| Compound | Symmetry | System | Theory | Volume per atom [Å^3/atom] |
|---|---|---|---|---|
| MgCuGe₂O₆ | R3, No. 146 | at 6 GPa | PBEsol | 9.5 |
| Hf₄C₃Si | P6₃/mmc, No. 194 | - | r²SCAN | 14.0 |